Computed values

formula & system & method & remark & C_Q (e²qQ/h) of ¹¹⁵In [MHz] & EFG tensor asymmetry \\
\hline
amorphous InGaZnO₄ with a low mass density of 5.53 g cm⁻³ & In atom (bonded to 4 O and 1 H; to 5 O without the defect; 2.35 Å from the defect) at an O vacancy holding one H (charge +1; as H on metal; the missing O was bonded to 1 In, 2 Ga and 1 Zn; nearest metals Ga at 1.7 Å, In at 2.5 Å, Ga at 2.6 Å, Zn at 2.7 Å and Ga at 3.4 Å) & r2SCAN meta-GGA & such values missed their lab check, which had only other elements; a learned potential made the glass & -234 & 0.24 \\